First-principles data

Q: What does DFT-PBEsol give for RuBiSe (space group No. 14) (remark: doubtful)?
A: The direction-averaged optical dielectric constant is 29.69 and the long-wavelength refractive index n_∞ averaged over polarisation directions is 5.449.

Task: estimate the DFT-PBEsol result for AgCu2PS4 (space group No. 31) (remark: doubtful).
Answer: direction-averaged optical dielectric constant 9.369 and long-wavelength refractive index n_∞ averaged over polarisation directions 3.061

Q: What does DFT (r2SCAN) give for K2AcScSe4 (space group P2/m)?
A: The direction-averaged optical dielectric constant is 5.135 and the long-wavelength refractive index n_∞ averaged over polarisation directions is 2.266.

In experiments on unstrained Mg2SiO4 (forsterite), the refractive index is 1.65 (approximate mean index). In experiments on unstrained Mg2SiO4 (forsterite, Pnma), the size of the birefringence is 0.035 (at 589 nm).
Task: estimate the AM05 result for magnesium orthosilicate (space group No. 164) (+1% (0001) biaxial strain).
Answer: direction-averaged optical dielectric constant 2.805, long-wavelength refractive index n_∞ averaged over polarisation directions 1.675 and optical birefringence (extraordinary minus ordinary) 0.021

Q: What does r²SCAN+D3(BJ)-ATM give for NaScAg2Cl6 (space group No. 146) (+1.5% biaxial strain parallel to (0001), zero out-of-plane strain)?
A: The direction-averaged optical dielectric constant is 3.361, the long-wavelength refractive index n_∞ averaged over polarisation directions is 1.833 and the optical birefringence (extraordinary minus ordinary) is -0.045.

Q: What does DFT (r2SCAN) give for Mg3Zn3S2Se2Te2 (space group No. 1)?
A: The direction-averaged optical dielectric constant is 5.409 and the long-wavelength refractive index n_∞ averaged over polarisation directions is 2.326.

Q: What does r²SCAN+D3(BJ)-ATM give for Ca2Al7GaO14 (space group P1)?
A: The direction-averaged optical dielectric constant is 2.732 and the long-wavelength refractive index n_∞ averaged over polarisation directions is 1.653.

Task: estimate the DFT (LDA) result for KRbAgRhF6 (space group No. 216) (remark: doubtful).
Answer: direction-averaged optical dielectric constant 3.610 and long-wavelength refractive index n_∞ averaged over polarisation directions 1.900

Q: What does DFT (LDA) give for Rb2AgAsF6 (space group No. 225)?
A: The direction-averaged optical dielectric constant is 3.144, the long-wavelength refractive index n_∞ averaged over polarisation directions is 1.773 and the optical birefringence (extraordinary minus ordinary) is 0.000.

Q: What does DFT-PBEsol give for Ba2AgP (space group No. 160) (remark: doubtful)?
A: The direction-averaged optical dielectric constant is 11.09, the average κ_L at 300 K is 0.742 W/(m·K), the phonon thermal conductivity perpendicular to the c-axis at 300 K is 0.768 W/(m·K), the lattice thermal conductivity parallel to c (300 K) is 0.690 W/(m·K), the mean κ_lat of the monoisotopic crystal at T = 300 K is 0.743 W/(m·K) and the long-wavelength refractive index n_∞ averaged over polarisation directions is 3.330.

Q: What does r²SCAN+D4 give for CaCdZn2S4 (space group No. 38) (+1.5% [100] uniaxial strain, lateral dimensions fixed)?
A: The direction-averaged optical dielectric constant is 5.013 and the long-wavelength refractive index n_∞ averaged over polarisation directions is 2.239.

Task: estimate the DFT-PBEsol result for ScInPbCl6 (space group No. 149).
Answer: direction-averaged optical dielectric constant 3.937 and long-wavelength refractive index n_∞ averaged over polarisation directions 1.984

Task: estimate the AK13 result for cubic perovskite rubidium magnesium chloride (-1% (110) biaxial strain).
Answer: direction-averaged optical dielectric constant 2.398 and long-wavelength refractive index n_∞ averaged over polarisation directions 1.549

Task: estimate the DFT (r2SCAN) result for RbKAuAs (space group No. 11) (-0.75% (010) biaxial strain) (remark: doubtful).
Answer: direction-averaged optical dielectric constant 6.188 and long-wavelength refractive index n_∞ averaged over polarisation directions 2.488

Task: estimate the DFT-PBEsol result for ordered RbIBr0.5Cl0.5 (space group No. 2) ((2,2) superlattice).
Answer: direction-averaged optical dielectric constant 3.463 and long-wavelength refractive index n_∞ averaged over polarisation directions 1.861

Task: estimate the DFT (r2SCAN) result for KTlTeSe4 (space group No. 8) (remark: doubtful).
Answer: direction-averaged optical dielectric constant 9.625 and long-wavelength refractive index n_∞ averaged over polarisation directions 3.102

Task: estimate the r²SCAN+D3(BJ)-ATM result for ordered Zn0.25Cd0.75Te0.75S0.25 (space group No. 8) (remark: doubtful).
Answer: direction-averaged optical dielectric constant 7.227 and long-wavelength refractive index n_∞ averaged over polarisation directions 2.688

Task: estimate the BLYP result for RbLiSnCl6 (space group No. 149) (at 1 GPa).
Answer: direction-averaged optical dielectric constant 2.740, long-wavelength refractive index n_∞ averaged over polarisation directions 1.655 and optical birefringence (extraordinary minus ordinary) -0.077

Task: estimate the DFT (LDA) result for vacancy-ordered double perovskite cesium zirconium bromide (space group No. 225).
Answer: direction-averaged optical dielectric constant 3.505, long-wavelength refractive index n_∞ averaged over polarisation directions 1.872 and optical birefringence (extraordinary minus ordinary) 0.000

Task: estimate the DFT-PBEsol result for Ca2MgBiAs (space group No. 36) (remark: doubtful).
Answer: direction-averaged optical dielectric constant 11.78, average κ_L at 300 K 1.304 W/(m·K), mean κ_lat of the monoisotopic crystal at T = 300 K 1.317 W/(m·K) and long-wavelength refractive index n_∞ averaged over polarisation directions 3.432

Task: estimate the DFT-PBEsol result for ordered TlO3Br0.5Cl0.5 (space group No. 160).
Answer: direction-averaged optical dielectric constant 3.661, long-wavelength refractive index n_∞ averaged over polarisation directions 1.913 and optical birefringence (extraordinary minus ordinary) -0.185

Task: estimate the DFT-PBEsol result for Pb5HgSe3Te3 (space group No. 156) (remark: doubtful).
Answer: direction-averaged optical dielectric constant 31.24 and long-wavelength refractive index n_∞ averaged over polarisation directions 5.590

Q: What does DFT-PBEsol give for ordered Ba0.5Sr0.5La2ZnO5 (space group No. 97)?
A: The direction-averaged optical dielectric constant is 4.843, the long-wavelength refractive index n_∞ averaged over polarisation directions is 2.201 and the optical birefringence (extraordinary minus ordinary) is -0.039.

Q: What does BLYP give for Ba2LuAsO6 (space group No. 225)?
A: The direction-averaged optical dielectric constant is 4.535, the long-wavelength refractive index n_∞ averaged over polarisation directions is 2.130 and the optical birefringence (extraordinary minus ordinary) is 0.000.